Calculated properties

Calculations on Au3TaSe4 (space group P-42m) with DFT-LDA (remark: doubtful: it includes the strain energy of another functional's geometry) yield an energy relative to the P-43m ordering of 48.99 meV/atom.

With DFT-LDA, we obtain for HgZn3S4 (space group Amm2) (Imm2 order) (remark: doubtful: it includes the strain energy of another functional's geometry) an energy relative to the P-43m ordering of 9.152 meV/atom.

Calculations on ordered Hg0.75Zn0.25S (space group P-43m) (P-42m order) with DFT (PBEsol) yield an energy relative to the P-43m ordering of 0.000 meV/atom.

With SevenNet-l3i5 (machine-learned potential), we obtain for Ag3VSe4 (space group P-42m) an energy relative to the P-43m ordering of 66.72 meV/atom.

Calculations on ScB3N4 (space group Amm2) (Ima2 order) with RPA@r2SCAN (remark: doubtful: a label or description may not fit the structure that was computed) yield an energy relative to the P-43m ordering of -237.8 meV/atom.

With RPA@r2SCAN, we obtain for VNi3Se4 (space group P-42m) an energy relative to the P-43m ordering of 93.56 meV/atom.

Calculations on Cu3SbS4 (space group Amm2) (Imm2 order) with hybrid DFT (HSE06) (remark: doubtful: it includes the strain energy of another functional's geometry) yield an energy relative to the P-43m ordering of 106.8 meV/atom.

Calculations on NaAu3ZrTe4 (space group P-42m) with SevenNet-l3i5 (machine-learned potential) yield an energy relative to the P-43m ordering of 138.6 meV/atom.

With DFT-LDA, we obtain for NaAg3HfS4 (space group P-42m) (remark: doubtful: it includes the strain energy of another functional's geometry) an energy relative to the P-43m ordering of 171.3 meV/atom.